Within r2SCAN+rVV10, Cs3O(PF6) in P4/mbm, No. 127 is found to have a crystal density of 4.41 g/cm³, an energy relative to the most stable decomposition products of 380 meV per atom and an atomization energy per atom of 3.84 eV per atom.
Within r2SCAN+U, Ni3CoO4 in Pm-3m, No. 221 is found to have a net magnetization of 0.00 Bohr magnetons per atom.
Mn2FeV3O8 in R3m was studied in BEEF-vdW, where its crystal density equals 4.77 g/cm³, its energy relative to the most stable decomposition products equals 57 meV per atom and its DOS at EF equals 0.43 per eV per atom.
(As4S5)(S8)3 in P1, No. 1 was studied in r2SCAN+rVV10, where its heat of formation equals -0.02 eV per atom.
Within DFT-r2SCAN, Dy2O2(O2) in C2/m, No. 12 is found to have a shear elastic modulus of 50 GPa and an elastic modulus (E) of 135 GPa.
Within r2SCAN+rVV10, Li3Sr2Bi(20-25) in R-3m, No. 166 (remark: perhaps lowered by a distortion) is found to have a surface energy γ of 0.52 J/m².
Co5ZnB2 in I4/mcm, No. 140 was studied in DFT-r2SCAN (remark: the magnetic order is undecided), where its largest site-resolved magnetic moment equals 1.27 μ_B, its saturation magnetization equals 0.86 T, its magnitude of the spin polarisation of the Fermi-level density of states equals 60 % and its min(E_non-FM) − EFM equals 2 meV per magnetic atom.
TiF4(011) in P1, No. 1 was studied in r2SCAN+U+rVV10, where its surface energy γ equals 0.25 J/m².
Within DFT-r2SCAN, neutral V_O in kyanite-type Al2GeO5 is found to have a vacancy-induced change in total magnetic moment of 0.00 μ_B.
Within DFT-r2SCAN, AgIn2PN4 in Pmn2_1, No. 31 is found to have a high-frequency dielectric constant ε∞ (r2SCAN) of 6.04.
Within r2SCAN0, Sr16PdZr7O32 in P2/m, No. 10 (treated as non-magnetic) is found to have a computed VBM–CBM gap of 4.29 eV.
Mo3Se3I in R-3, No. 148 was studied in DFT-r2SCAN, where its heat of formation equals -0.59 eV per atom.
Within DFT-r2SCAN, MnRh2ZnSb in P3m1 is found to have a bulk modulus K of 142 GPa.
Within r2SCAN+rVV10, Bi2ThO4I2 in I4/mmm is found to have a bulk modulus K of 49 GPa.
Hf6BiN2 in C222_1, No. 20 was studied in DFT-r2SCAN, where its bulk modulus K equals 152 GPa.
Within DFT-r2SCAN, Zn2Mn2GaRhO8 in P4_32_12, No. 96 is found to have a bulk modulus K of 183 GPa.
Within DFT-r2SCAN, coesite (SiO2) is found to have a crystal density of 2.90 g/cm³, an energy relative to the most stable decomposition products of 14 meV per atom and an atomization energy per atom of 6.46 eV per atom. Experiment gives it a density of 2270 kg/m³ (α tridymite) and a cohesive energy of 6.3685 eV per atom (coesite, 0 K).
Within DFT-r2SCAN, LaP5 in P2_1/m, No. 11 is found to have a computed VBM–CBM gap of 0.31 eV.
IrZn in P-6m2 (no spin) was studied in DFT-r2SCAN, where its crystal density equals 15.45 g/cm³, its atomization energy per atom equals 4.49 eV per atom and its DOS at EF equals 0.373 per eV per atom.
Zr2Ta4Ni6Al in R-3m, No. 166 was studied in DFT-r2SCAN, where its current spin polarization P (majority minus minority) equals 0.00 %, its smallest principal value of the plasma frequency tensor equals 2.36 eV, its plasma frequency maximized over polarization directions equals 3.01 eV, its ρλ product equals 15.8 10⁻¹⁶ Ω m², its ρλ along the best axis equals 14.1 10⁻¹⁶ Ω m² and its highest ρλ among the transport axes equals 20.6 10⁻¹⁶ Ω m².
Nb2Si in I4/mcm, No. 140 was studied in DFT-r2SCAN, where its V/N equals 16.3 Å^3/atom.
Na on Mg's site in Mg26SiTe27 in R3m was studied in derived from HSE06, and from the study of a defect (r2SCAN, against HSE06's band edges), where its ΔE between dopant acceptor level EA and nearest band edge equals 0.88 eV.
Within HSE06+D3, GeSi3C4 in Pmn21 is found to have a heat of formation of -0.18 eV per atom.
NaSnP in P6_3mc, No. 186 was studied in the RPA on parting layers (on PBEsol's orbitals, with r2SCAN+rVV10's spacing and relaxation), where its ACFDT-RPA exfoliation energy E_exf equals 64.0 meV Å⁻².
CuScTe in P4/nmm was studied in r2SCAN+rVV10, where its heat of formation equals -0.58 eV per atom.
Within DFT-r2SCAN, KCuCO3 in Cmce, No. 64 is found to have a crystal density of 3.29 g/cm³, an energy relative to the most stable decomposition products of 12 meV per atom and an atomization energy per atom of 4.95 eV per atom.
Zr3WRe5(10-11) in R-3, No. 148 was studied in DFT-r2SCAN, where its surface energy γ equals 3.13 J/m².
Within r2SCANh, PbGe51 in R3, No. 146 is found to have a computed VBM–CBM gap of 0.74 eV.
hexagonal antiperovskite Ba3SbN(21-30) in P6_3/mmc, No. 194 was studied in DFT-r2SCAN (remark: perhaps lowered by a distortion), where its surface energy γ equals 0.55 J/m².
AlCrO3 in P6_3/mmc, No. 194 was studied in DFT-r2SCAN, where its V/N equals 9.5 Å^3/atom.
BaCuGa in P4/nmm, No. 129 was studied in DFT-r2SCAN, where its V/N equals 29.6 Å^3/atom.
Th2Ta4Al7 in R-3m, No. 166 was studied in DFT-r2SCAN, where its net magnetization equals 0.00 Bohr magnetons per atom.